| Formula | Space group | System | Method | ΔE_Cl (RPBE) [eV] | RPBE adsorption energy of OH [eV] | ΔE_Cl* − ΔE_OH* from RPBE [eV] |
|---|---|---|---|---|---|---|
| Al3SiU | Cmmm | (0 1 0) facet | RPBE | -1.99 | -1.45 | -0.53 |